First-principles data

bixbyite In2O3 (space group Ia-3), Ni on In's site, charge 0, spin 1/2, on the In site with 6 O at a mean 2.18 Å, about Ci symmetry, nucleus: In with 6 O at 2.13 to 2.24 Å, 3.27 Å from the atom with the most spin, mean of 2 alike by r2SCAN on HSE06 geometries -> quadrupole coupling eQVzz/h of ¹¹⁵In 131 MHz, net spin on the atom (in its Voronoi cell) 0.001 electrons